{"compound": "LaMnCoGe2", "space_group": "I-4m2", "system": "(103) surface, ending in half a plane of Mn over Ge and, on the other side, ending in half a plane of Mn over Co", "method": "r2SCAN", "γ_avg [J m-2]": 1.24, "mean tensile surface stress τ (in-plane average) [N/m]": 1.1}
{"compound": "4BS (Pb₅O₄(SO₄))", "system": "O self-interstitial", "method": "DD-RSH-CAM", "remark": "further charges may be stable", "charge-state transition level (2+/0) referenced to the VBM [eV]": 1.23, "charge-state transition level (2+/0) under the CBM [eV]": 3.03, "charge-state transition level (0/2−) referenced to the VBM [eV]": 2.08, "charge-state transition level (0/2−) under the CBM [eV]": 2.18}
{"compound": "c-Zr₃N₄", "space_group": "I4̄3d, #220", "system": "neutral N vacancy defect, N-rich limit", "method": "r2SCAN", "energy of formation with atoms fixed at their unrelaxed positions [eV]": 3.29}
{"compound": "La₄Ga₂O₉ (011)", "space_group": "P2₁/c, #14", "system": "outermost layer O, subsurface O and 2 Ga, from the bulk band edges", "method": "HSE06", "IP [eV]": 6.4}
{"compound": "B2 WMo (111)", "system": "outermost layer Mo, subsurface W and, on the other side, outermost layer W, subsurface Mo", "method": "r2SCAN", "γ_avg [J m-2]": 3.55, "mean tensile surface stress τ (in-plane average) [N/m]": 2.3}
{"compound": "Rb2Hg2SnTe4", "space_group": "C2/m", "system": "Nd on Hg's site", "method": "HSE06", "remark": "4f levels left out", "charge-state transition level (+/0) referenced to the VBM [eV]": 0.75, "charge-state transition level (+/0) under the CBM [eV]": 0.00}
{"compound": "BiPS₄", "space_group": "Ibca, #73", "system": "S vacancy defect, crystallographic site 16f, atomic coordinates (0.1, 0.11, 0.5)", "method": "r²SCAN+rVV10 with HSE06 band edges", "remark": "further charges may be stable", "charge-state transition level (2+/0) referenced to the VBM [eV]": 1.24, "charge-state transition level (2+/0) under the CBM [eV]": 1.04}
{"compound": "Ba₂SmOsO₆ (100)", "space_group": "Fm3̄m, #225", "system": "outermost layer O, subsurface 2 Ba, from the bulk band edges", "method": "HSE06", "remark": "4f levels left out", "EA [eV]": 1.7}
{"compound": "MgBeSi₂P₄", "space_group": "I4̄, #82", "system": "Mg vacancy defect, at the chemical potential limit most favorable to the defect", "method": "r²SCAN with HSE06 band edges", "remark": "further charges may be stable", "defect formation energy with EF halfway between the VBM and CBM [eV]": 2.26}
{"compound": "Zn₂SiO₄-III", "system": "Al incorporated on the Si sublattice", "method": "r²SCAN with HSE06 band edges", "remark": "further charges may be stable", "zero-phonon transition energy for electron capture by the q = 0 defect [eV]": 2.78, "lattice relaxation energy for electron capture by the 0 charge state [eV]": 1.19, "mean phonon energy Eph for capture of an electron by the 0 charge state [meV]": 57, "lower-bound estimate of the Huang–Rhys parameter S for electron trapping in charge state 0": 21.0, "classical nonradiative multiphonon (NMP) barrier for electron capture in charge state 0 [eV]": 0.53, "emission peak energy for radiative electron capture in charge state 0 [eV]": 1.59}
{"compound": "Hg2CdZnS4", "space_group": "I-42m", "system": "(110) surface, ending in S over 2 Hg, from the bulk band edges", "method": "r2SCAN", "IP [eV]": 6.2}
{"compound": "Ca₃PI₃ (110)", "space_group": "I4₁32, #214", "system": "outermost layer half a plane of Ca₂I₄, subsurface PI₃, from the bulk band edges", "method": "r²SCAN+rVV10", "IP [eV]": 5.3}
{"compound": "Ca₂MgMoO₆ (101̄)", "space_group": "P2₁/c, #14", "system": "outermost layer O, subsurface O and O, from the bulk band edges", "method": "HSE06", "EA [eV]": 3.8}
{"compound": "BaLa2Te4", "space_group": "Cmcm", "system": "(130) surface, ending in BaTe over 2 Te", "method": "r²SCAN+rVV10", "outward displacement of the outermost Ba atoms relative to the slab centre [Å]": -0.30, "outward displacement of the outermost Te atoms relative to the slab centre [Å]": 0.34}
{"compound": "sinoite (Si₂N₂O)", "system": "Si vacancy defect next to interstitial H", "method": "HSE06", "remark": "v_Si–H_i(-3) may not be converged", "net spin moment at charge -3 [μ_B]": 0}
{"compound": "Zn₅Se₄S", "space_group": "R3m, #160", "system": "interstitial H", "method": "r²SCAN with HSE06 band edges", "charge-state transition level (+/−) referenced to the VBM [eV]": 1.55, "charge-state transition level (+/−) under the CBM [eV]": 0.91}
{"compound": "C₆H₁₅NO₈ (001)", "space_group": "P2₁, #4", "system": "outermost layer H (out of CH), subsurface H, N, half a plane of H, half a plane of H, H, C, C (out of CH) and H₂O", "method": "r²SCAN+rVV10", "specific surface energy [J m-2]": 0.4}
{"compound": "Ir2Si", "space_group": "Pnma", "system": "(101) surface, ending in Ir over Si", "method": "r2SCAN", "outward displacement of the outermost Ir atoms relative to the slab centre [Å]": -0.47}
{"compound": "polar orthorhombic HfO₂", "system": "Cuᵢ diffusion, 2+ charge state, unpaired electrons: 1", "method": "HSE06", "remark": "this method missed its lab check", "activation energy for migration along [0 0 1] [eV]": 2.00}
{"compound": "LiGeBO4", "space_group": "I-4", "system": "Al on Ge's site", "method": "r²SCAN with HSE06 band edges", "remark": "further charges may be stable", "zero-phonon transition energy for electron capture by the q = 0 defect [eV]": 4.53, "lattice relaxation energy for electron capture by the 0 charge state [eV]": 1.42, "mean phonon energy Eph for capture of an electron by the 0 charge state [meV]": 92, "lower-bound estimate of the Huang–Rhys parameter S for electron trapping in charge state 0": 15.3, "classical nonradiative multiphonon (NMP) barrier for electron capture in charge state 0 [eV]": 1.71, "emission peak energy for radiative electron capture in charge state 0 [eV]": 3.11}
{"compound": "ZnO", "space_group": "P6₃mc, #186", "system": "O vacancy defect, Wyckoff 2b, x = 1/3, y = 2/3, z = 0.29, at the chemical potential limit most favourable to the defect", "method": "r²SCAN with HSE06 band edges", "remark": "further charges may be stable", "defect formation energy of the +2 charge state for EF at the valence band edge [eV]": -2.17, "defect formation energy of the +1 charge state for EF at the valence band edge [eV]": -0.46, "defect formation energy of the 0 charge state for EF at the valence band edge [eV]": 0.75}
{"compound": "ZrSiO4", "space_group": "I41/amd", "system": "F on O's site next to a vacancy of O", "method": "PBE0", "remark": "the host may rearrange around F_O(-1)", "pair binding energy for F_{O}⁻ + Vac_{O}⁰ → (F_{O}–Vac_{O})⁻ (positive if bound) [eV]": 0.38, "pair binding energy for F_{O}⁻ + Vac_{O}⁻ → (F_{O}–Vac_{O})²⁻ (positive if bound) [eV]": 0.50}
{"compound": "LaCuOS", "space_group": "P4/nmm, #129", "system": "F incorporated on the O sublattice", "method": "HSE06", "charge-state transition level (+/0) referenced to the VBM [eV]": 2.87, "charge-state transition level (+/0) under the CBM [eV]": 0.02}
{"compound": "BiScO4", "space_group": "P2/c", "system": "(010) surface, ending in 2 O over Sc, from the bulk band edges", "method": "r2SCAN", "IP [eV]": 7.6}